Task: estimate the hybrid DFT (HSE06) result for cubic Ba₆CeO₈ [Fm3̄m, cubic].
Answer: calculated least direct gap 4.19 eV and calculated band gap with spin-orbit coupling 4.04 eV

Q: What does hybrid DFT (HSE06) give for rhombohedral Ca₂Zr₇O₁₆ [R3̄, rhombohedral]?
A: The calculated least direct gap is 5.62 eV and the calculated band gap with spin-orbit coupling is 5.49 eV.

Task: estimate the hybrid DFT (HSE06) result for ZnSe.
Answer: calculated least direct gap 2.47 eV
In the lab, ZnSe (F-43m) shows a band gap of 2.8 eV (cubic).

Q: What does hybrid DFT (HSE06) give for tetragonal Hg₂GeSiAs₄ [I4̄, tetragonal]?
A: The calculated least direct gap is 0.08 eV and the calculated band gap with spin-orbit coupling is 0.00 eV.